Simulation summary

α-S (Fddd) was studied in HSE06, where its computed direct gap Eg^dir equals 3.18 eV and its computed Eg^SOC equals 3.00 eV. Experiment gives S (Fddd) a band gap of 2.5 eV.
Within r²SCAN, HfGaAl (Imma) is found to have a Ga quadrupolar coupling magnitude of 12.8 MHz, a highest nuclear quadrupole resonance frequency of gallium of 6.59 MHz, an Al-site Vzz of 1.23 ×10²¹ V/m², an EFG asymmetry (Al) of 0.85, an Al quadrupolar coupling magnitude of 4.37 MHz and a highest nuclear quadrupole resonance frequency of aluminum of 1.18 MHz.